First-principles data

amorphous InGaZnO4 generated with a cooling rate of 270 K/ps, Ga atom (bonded to 4 O; 3.02 Å from the defect) at interstitial H (charge +1; as a hydroxyl; nearest metals Zn at 2.5 Å, In at 2.8 Å, In at 2.8 Å, Ga at 3.0 Å and In at 3.1 Å) | LAK on r2SCAN geometries (remark: such values missed their lab check; a learned potential made the glass) | NQCC C_Q for Ga-71 -14.1 MHz